Simulation summary

Task: estimate the optB86b-vdW on r2SCAN geometries result for La(Si) in Pd2Si (space group P-62m, No. 189) (lowest-energy inequivalent site, rich limits bounded by the elemental phases or spontaneous vacancy formation, competing compounds not considered) (remark: not checked against measurements).
Answer: heat of solution of bulk lanthanum at the Pd-rich limit -1.24 eV and heat of solution of bulk lanthanum at the Si-rich limit 0.78 eV

Q: What does RPBE on r2SCAN geometries give for K(V) in V2AlC (space group P6_3/mmc, No. 194) (remark: not checked against measurements)?
A: The defect formation energy of dissolved K, chemical potentials fixed by bulk K and bulk V is 7.52 eV.

Task: estimate the DFT-r2SCAN result for interstitial Au in TaB2 (space group P6/mmm) (remark: not checked against measurements; the ideal crystal is unstable in this method; it pushes an atom of B off its site).
Answer: dissolution energy of Au, referenced to bulk Au 8.91 eV

Q: What does optB86b-vdW on r2SCAN geometries give for Fe(Ti) in TiB2 (space group P6/mmm, No. 191) (Δμ_i ≤ 0 and vacancy E_f ≥ 0 as the only bounds on the rich limits, no limits from other compounds) (remark: not checked against measurements; may not be converged with the cell's size)?
A: The heat of solution of bulk iron at the Ti-rich limit is 3.70 eV and the heat of solution of bulk iron at the B-rich limit is 0.41 eV.